Simulation summary

r²SCAN molecular dynamics gives the recoil ejection of GeCl from the surface of Si0.5Ge0.5(100)-2×1 passivated with one chlorine atom per dimer atom (kick 25° from the outward normal at a random open azimuth to the group GeCl as a whole, which has 2 Ge-Ge and 1 Ge-Si bonds to the surface and whose Ge lies 2.05 Å below the highest atom, 1.22 nm² cell at 0 K, one trajectory after a recoil of 7.157 eV) a GeCl center-of-mass kinetic energy along the surface normal at 17.99 fs of 4.97 eV, a GeCl center-of-mass kinetic energy along the surface normal at 34.51 fs of 3.47 eV, a GeCl center-of-mass kinetic energy along the surface normal at 57.57 fs of 2.24 eV, a GeCl center-of-mass kinetic energy along the surface normal at 85.19 fs of 1.73 eV, a GeCl center-of-mass kinetic energy along the surface normal at 113.01 fs of 1.39 eV and a GeCl center-of-mass kinetic energy along the surface normal at 148.78 fs of 1.09 eV.
a collision-limit estimate on PBE0-D3(BJ) gives the gas-phase reaction [SnEt2]2 → 2 SnEt2 (remark: not checked against measurements) a log₁₀ of the upper-bound high-pressure-limit rate coefficient in s⁻¹ at 200 °C of 3.8, a log₁₀ of the upper-bound high-pressure-limit rate coefficient in s⁻¹ at 300 °C of 6.4 and a log₁₀ of the upper-bound high-pressure-limit rate coefficient in s⁻¹ at 400 °C of 8.3.
HSE06 on r²SCAN geometries gives an In atom (bonded to 6 O at 2.11 to 2.34 Å) in a-InGaZnO4 (low density, 5.53 g/cc) (defect-free, melt-quenched sample 8) (remark: such values missed their lab check, which had only other elements; a learned potential made the glass; the sign means little, as η is near 1) a ¹¹⁵In quadrupole coupling C_Q (eQV_zz/h) of -212 MHz.
transition-state theory on ωB97M-V//r²SCAN+rVV10 gives the reaction O-H* + SiH3(NSi2H6) → O-SiH3* + disilazane on methylated amorphous SiO2 with 2.8 Si-CH3/nm² and 1.4 OH/nm² (model of SiOCH) (1.45 nm² slab cell, gas phase at 10 Pa) (remark: r2SCAN+rVV10 missed its lab check on sticking probabilities; one patch of a glass that a learned potential made; the slab may have a lower form) a log10 of the site-normalised net rate (s⁻¹) at 150 °C, parallel reactions not considered of -7.0, a log10 of the site-normalised net rate (s⁻¹) at 250 °C, parallel reactions not considered of -5.9, a log10 of the site-normalised net rate (s⁻¹) at 350 °C, parallel reactions not considered of -5.1 and a log10 of the site-normalised net rate (s⁻¹) at 450 °C, parallel reactions not considered of -4.6.
RPBE predicts that a •Si≡O_3 centre near the Si(001)/SiO2 interface (model 3) (3.6 Å into the amorphous SiO2 from interface 2, total charge 0, reaction: Si• + HF → Si-F + H) (remark: one path at one site in one model; the released atom ends up bonded, not free; not checked against measurements) has a forward activation energy of 0.92 eV.
RPBE ΔSCF on r²SCAN+rVV10 geometries predicts that a C atom (bonded to 3 H and C; one of 2 alike) of intact adsorbed iPrOH on Ru(0001) with one hcp-bound O atom per four top-layer Ru atoms (2×2 periodicity) (0.99 nm⁻² coverage) (remark: not checked against measurements; the hole is probably overscreened in this small cell) has a core-level C 1s binding-energy shift (relative to C bonded to 3 H and C in gaseous iPrOH, after adding the adsorbate-free surface's work function) of -0.26 eV.
PBE0-D3(BJ)//ωB97X-D3(BJ) predicts that the gas-phase dissociative ionization e⁻ + WEtF5 → WF5 + C2H5⁺ + 2 e⁻ (remark: not checked against measurements) has a 0 K thermochemical threshold energy of 10.07 eV.
r²SCAN with spin–orbit coupling predicts that ScNi4Sn intermetallic [F-43m] (relaxed using the r2SCAN functional) has a G/A (ballistic) across (001) of 0.476 ×10¹⁵ S/m², a G/A (ballistic) across (110) of 0.505 ×10¹⁵ S/m² and a G/A (ballistic) across (111) of 0.515 ×10¹⁵ S/m².
r²SCAN+rVV10 predicts that the reaction Si-N + H2 → Si-H + H-N of one molecule with one Si-N bond in Si3N4 (amorphous) (post-reaction configuration for one typical 1.74 Å bond, original first shell of the attacked Si: 4 N, of the leaving N: 3 Si at 93° and 145° to the bond) (remark: a learned potential made the glass; the attacked bond doesn't fully break) has a Si···N separation of the attacked centre and the leaving atom of 1.87 Å, an internuclear distance r between the target silicon and the molecule's hydrogen atom that attacks it of 1.52 Å, a d(H_attacking–H_transferred) of 2.59 Å and a distance d(N–H) between the leaving and transferred atoms of 1.04 Å.
a collision-limit estimate on r²SCAN-D4//PBE0-D3(BJ) predicts that the gas-phase reaction GeI → Ge + I (remark: not checked against measurements; spin-orbit coupling is treated only roughly) has a log₁₀ of the upper-bound high-pressure-limit rate coefficient in s⁻¹ at 200 °C of -16.9, a log₁₀ of the upper-bound high-pressure-limit rate coefficient in s⁻¹ at 300 °C of -11.5 and a log₁₀ of the upper-bound high-pressure-limit rate coefficient in s⁻¹ at 400 °C of -7.6.
DD-r²SCAN predicts that B on Si's site next to Zn on Si's site in diamond cubic Si [Fd-3m] (net spin 1 μB at charge 0 and 0 μB at charge -1) (remark: the spin is unsure; from an extrapolated curve; such values missed their lab check) has a ΔE_rel at q = 0, initial geometry q = -1 of 0.10 eV and a Huang–Rhys factor in charge state 0, starting from the geometry of charge state -1 of 4.1.
ωB97X-D3(BJ) predicts that gaseous ZrF(OH)2⁻ (singlet, anion of: fluorodihydroxozirconium) has a ZPE correction of 0.681 eV, a harmonic wavenumber of the lowest-frequency vibration of 87 1/cm and a highest harmonic vibrational frequency of 4002 1/cm.
LAK + Boltzmann transport with a constant relaxation time predicts that tetragonal TaRu (relaxed using the r2SCAN functional) (remark: the same calculation in r2SCAN missed its lab check on Hall coefficients for a constant mean free path; the lattice has imaginary phonons at 295 K in one or more functionals; the mean Hall coefficient's sign depends on the scattering that is assumed) has a weak-field ordinary Hall coefficient at 295 K with the magnetic field along the a axis of -0.119 ×10⁻¹⁰ m³/C, a normal Hall coefficient at 295 K in a weak magnetic field parallel to c (negative for n-type conduction) of -0.415 ×10⁻¹⁰ m³/C and a directional mean of the ordinary Hall coefficient for ωcτ ≪ 1 at 295 K (RH < 0 for electrons) of -0.218 ×10⁻¹⁰ m³/C.
DFT-r2SCAN gives B on Si's site next to interstitial C in 4H-SiC [P63mc] (4H polytype, charge +1, Cs symmetry, local vibrational mode: the 5th highest of 5, mostly of atoms other than the defect's C and B, in a phonon gap) (remark: its lab check passed, but had no case like this) a harmonic vibrational frequency of 679 1/cm.
rev-vdW-DF2 predicts that the reaction Al(acac)Cl2* → Al(acac)Cl* + Cl* on Al-terminated θ-CuAl2(001) (acac: acetylacetonate) (remark: this method puts whole depositions too far uphill; an adsorbate has partly split; the surface itself rearranges) has a reaction energy with each species adsorbed separately of -0.05 eV.
DFT (LDA) predicts that antipolar orthorhombic Pbca Hf0.5Zr0.5O2 with a gadolinium cation fraction of 6.25% and a compensating oxygen-vacancy concentration of 1.56% of O sites (fully relaxed, single Hf15Zr15Gd2O63 SQS) (remark: not checked against measurements) has a short lattice constant of the pseudocubic cell of 4.987 Å, a bpc (apc ≤ bpc ≤ cpc) of 5.047 Å and a longest edge of the pseudocubic cell of 5.209 Å.